DFT results

When Ru3Zn (space group Imm2) is calculated with PBEsol, the D(E) averaged from about 0.2 eV below to about 0.2 eV above EF is 1.000 states/eV per atom and the mean magnitude of the group velocity on the Fermi surface is 2.978 10⁵ m/s.
When Mg3MoN3 (space group Cmcm) (+1.6% (001) biaxial strain) is calculated with r2SCAN, the maximum distance from Mg to its first-shell neighbors is 2.327 angstrom and the (001) out-of-plane strain is -1.211 %.
When Pt2NiCuAl6 (space group Amm2) is calculated with PBEsol, the ΔEf is -0.58 eV per atom.
We ran PET-OMat-S (machine-learned potential) on Pt6Zn3Al2Ga (space group Cmmm) and found that its lowest zone-center optical phonon frequency (negative if imaginary) is 49.35 1/cm.
When RbCaSbBr6 (space group P-31m) is calculated with PET-OMat-S (machine-learned potential), the incompressibility is 12 GPa.
When LaRhSi2 (space group Cmcm) (-1% [010] uniaxial strain) is calculated with PBEsol+DMFT, the long-time d-shell moment in the paramagnet (maximum over sites) is 0.044 μ_B, the largest instantaneous d-shell moment m_inst is 1.153 μ_B and the QP mass enhancement is 1.020.
We ran PBEsol on CrHfF6 (space group I4/mmm) (at 9 GPa) and found that its magnetization M is 0.50 μ_B/atom.
When Na3Mn2BiO6 (space group C2) is calculated with EV93, the magnetization M is 0.00 μ_B/atom.
We ran BEEF-vdW on RhCo3Ag (space group R3m) and found that its mean atomic volume is 13.4 Å3/atom.
When La3FeO6 (space group Cmc2_1) is calculated with PBEsol, the mean atomic volume is 15.4 Å3/atom.
When 2H-VTe2 (space group P63/mmc) (on the lattice of TaTe2) is calculated with HSE06+D3(BJ), the magnetization M is 0.33 μ_B/atom.
When VW3Se5Te3 (space group P3m1) is calculated with optB88-vdW, the magnetization M is 0.07 μ_B/atom.